First-principles data

- BaLa2Zn3(110) slab [P4/mmm], film thickness 5.3 Å: r²SCAN+SOC work function φ 2.76 eV
- BaGa2Al4, slab cut parallel to the (110) plane, ~9 Å thick, indexed on the ordered crystal's axes, outermost Ga replaced by In: r²SCAN work function φ 3.90 eV